Computed values

Al8Si (aluminum silicide) (space group I4/mmm, #139), (101) surface plane, t_film = 7.2 Å / HSE06 (remark: doubtful: it includes the strain energy of another functional's geometry) / surface energy per unit area 1.01 J/m^2
Ag2SnSe2Te(010) slab (space group Cmc2_1, #36), t_film = 11.3 Å / r2SCAN+SOC (remark: doubtful: it includes the strain energy of another functional's geometry) / surface energy per unit area 0.22 J/m^2
Mg2TaN3 (magnesium tantalum nitride), film with its surfaces parallel to the (100) planes, ~10 Å thick ({11-20} of the parent hexagonal lattice), outermost Mg replaced by Cd / vdW-DF / ionization energy 5.08 eV
Bi2SSe2(100) slab (space group Pnma, #62), t_film = 11.5 Å / r²SCAN / surface energy per unit area 0.13 J/m^2
HgSn3SbAs (space group P21/m), (100) surface, 8.7 Å film / HSE06 (remark: doubtful: it includes the strain energy of another functional's geometry) / surface energy per unit area 0.22 J/m^2
ScAgGa (space group P31m), Cu substituting for Ag (next to 3 Ga and 6 Sc), 1 in 9 / MACE-MPA-0 (machine-learned potential) / energy of substitution -0.11 eV
SrLa4Se5 (space group I4/mmm), (110) surface, 6.0 Å film / r²SCAN / work function 2.40 eV
Fe-Pt compound FePt3 (space group P6_3/mmc, #194), neutral point defect H_i, 24 atoms per supercell / r²SCAN / D(E) averaged from about 0.4 eV below to about 0.4 eV above EF 0.714 states/eV per atom / spin polarization ratio near the Fermi energy -28.89 % / total spin moment ms of the cell 29.62 μ_B / largest atomic spin magnetic moment 3.579 μ_B
Ta-Pt compound TaPt2, film with its surfaces parallel to the (001) planes, ~8 Å slab cut parallel to the {11-20} planes of the hexagonal parent structure / PBEsol / work function 4.27 eV
Fe-Pt-Ni compound Fe4Pt5Ni (space group P4/mmm, #123) / PET-OMat-S (machine-learned potential) / compression modulus 254 GPa
Y4Si5Ge (space group C2/m) / r²SCAN / Ge–neighbour distance averaged over the 8 closest atoms 2.894 Å / Si–neighbour distance averaged over the 8 closest atoms 2.840 Å
Sc-Rh-Co-In compound ScRhCoIn (space group F-43m, #216) / r²SCAN / heat of formation -0.53 eV/atom
Ba2Zr3O8 (barium zirconium oxide) (space group C2/m, #12) / r²SCAN / Zr–neighbour distance averaged over the 6 closest atoms 2.124 Å
Sn4S6SeTe (space group R3m) / PBEsol / atomic volume 24.6 A^3/atom
CdZn3Se4 (cadmium zinc selenide) (space group Pmm2, #25), neutral point defect V_Zn (site 1 of 2), 32 atoms per supercell / r²SCAN / mean outward NN displacement Δr around the defect -0.087 Å / maximum displacement of a host atom from its unrelaxed position 0.145 Å
Cs2NbSeCl5(100) slab (space group I4mm, #107), t_film = 3.6 Å / PBEsol / electron affinity (EA) 4.29 eV